DFT results

At the r2SCAN level, the Ga vacancy at the Ga core of the 90° Shockley partial in GaAs (space group F-43m) (Burgers vector 1/6⟨112⟩, line along ⟨110⟩, glide plane (111), core structure: glide set, with the double-period reconstruction, one defect per 16.0 Å of line) (remark: this method missed its lab check in Si; includes the potential of a charged line, which depends on the cell) shows a binding energy to the dislocation (positive if they attract, Fermi level 0.21 eV above the valence band) of 2.55 eV and a binding energy to the dislocation (positive if they attract, Fermi level 0.82 eV above the valence band) of 0.78 eV.
According to ωB97M-V//ωB97X-D3(BJ), gaseous IrOCl3 (name: trichlorooxoiridium) has a change in the cation's energy on relaxing from the neutral's geometry of -0.25 eV.
At the binary-encounter-Bethe (BEB) theory on Hartree-Fock orbitals with an ωB97M-V threshold level, gaseous SiOFBr (name: bromofluorooxosilicon) (remark: not checked against measurements) shows a peak total electron-impact ionization cross section of 7.95 Å² and an electron energy at the peak of the ionization cross section of 84 eV.
According to PBE0-D3(BJ)//ωB97X-D3(BJ), the CFCCF⁺ + F + 2e⁻ channel in electron ionization of gaseous C3F3 (parent molecule: trifluoropropargyl radical) (remark: not checked against measurements) has a thermochemical threshold energy at 0 K of 13.60 eV.
According to r2SCAN, InGaZnO4 (R3m) with Ta on 11.1% of the Ga sites (1.4×10²¹ cm⁻³) (crystal with Ga and Zn in separate layers, periodic array of neutral dopants, at the undoped r2SCAN lattice, no spin-orbit coupling) (remark: not checked against measurements) has a mean energy of the lowest Ta d level in the conduction band (above the valence band edge) of 3.96 eV, a bottom of the lowest Ta d level in the conduction band (above the valence band edge) of 3.81 eV, a top of the lowest Ta d level in the conduction band (above the valence band edge) of 4.01 eV, a filling of the lowest Ta d level in the conduction band of 0.0 % and a share on Ta of the lowest Ta d level in the conduction band of 61 %.
According to rev-vdW-DF2, N in place of one W atom 1.5 Å below the W(100) surface (N relaxes off the site) (remark: metastable, as a structure with a displaced host atom lies over 1 eV lower) has a height of N above the clean surface's top atoms of 0.26 Å, a displacement of N from the lattice site of 1.73 Å, a distance from N to the nearest W of 2.06 Å, a Bader charge of N of -1.40 e and a largest displacement of a host atom of 0.51 Å.
According to r2SCAN, an In atom (bonded to 6 O; 3.95 Å from the defect) at an O vacancy holding one H (charge +1; as H on metal; the missing O was bonded to 1 In, 1 Ga and 2 Zn; nearest metals Ga at 1.9 Å, In at 2.3 Å, Zn at 2.6 Å, Zn at 3.1 Å and In at 3.6 Å) in amorphous InGaZnO4 (remark: such values missed their lab check, which had only other elements; a learned potential made the glass; includes a lasting rearrangement of the glass) has a quadrupole coupling C_Q of ¹¹⁵In of 104 MHz and a field-gradient asymmetry η of 0.29.
At the a collision-limit estimate on CCSD(T)//PBE0-D3(BJ) with Lindemann falloff level, the gas-phase reaction cyclo[C(CH2CH3)CH2CH2CHCHCH] → cyclo[C(CH2CH3)CH2CHCHCHCH] + H (remark: not checked against measurements) shows a log10 of an upper bound on the rate constant in s⁻¹ (300 °C, in 100 Pa of N2) of -12.4.